1. CsNa3Pa4O12 [Im-3]: DFT-r2SCAN field gradient Vzz (Cs) 0.00 ×10²¹ V/m², field gradient Vzz (Na) 1.77 ×10²¹ V/m², field gradient's asymmetry (Na) 0.13, quadrupole coupling size (Na) 4.46 MHz, highest NQR line (Na) 2.24 MHz, field gradient Vzz (Pa) 18.7 ×10²¹ V/m²
2. CsEuAg$_2$Te$_4$ [P4mm]: r²SCAN+rVV10 mean Bader basin volume (Cs) 37.9 Å³, mean Bader basin volume (Ag) 21.1 Å³, mean Bader basin volume (Eu) 20.6 Å³, mean Bader basin volume (Te) 36.9 Å³